First-principles data

Calculations on CH3Cl adsorbed on the bare (111) facet of Cu (intact molecule, surface coverage 1.14 nm^-2) with rev-vdW-DF2 yield a shortest bond from adsorbate Cl to surface Cu of 2.62 Å.